Simulation summary

Crystal	Case	Method	Remark	Switching barrier [meV per formula unit]
yttrium-doped HfO2 in the polar Pca2_1 phase, Y on 12.5% of cation sites with compensating V_O on 3.12% of O sites	(001) film, ε_xx = ε_yy = -2%, single SQS cell (Hf28Y4O62), lowest unconstrained switching pathway found, 32 f.u. switched	r²SCAN	not checked against measurements	39.6
cation-codoped polar orthorhombic ZrO2 containing Al (6.25% of cation sites) and Ta (6.25% of cation sites)	biaxially strained (0%) (001) film, single Zr28Al2Ta2O64 SQS, coherent polarization reversal by exchange of the polar and nonpolar spacer layers	HSE06 on r²SCAN+rVV10 geometries	not checked against measurements	16.5
cation-codoped polar orthorhombic Hf0.5Zr0.5O2 containing Al (12.5% of cation sites) and Mo (6.25% of cation sites)	no applied stress, Hf13Zr13Al4Mo2O64 quasirandom supercell (one configuration), homogeneous reversal via polar-spacer layer interchange	GGA-PBEsol	not checked against measurements; another path to the same state is lower	22.4
Ca and Ge co-doped wurtzite AlN (25% and 25% of cation sites, respectively)	unstressed, one Al24Ca12Ge12N48 SQS, +P to −P along the lowest unconstrained path located, 48 f.u. switched	HSE06 on r²SCAN+rVV10 geometries	not checked against measurements	41.5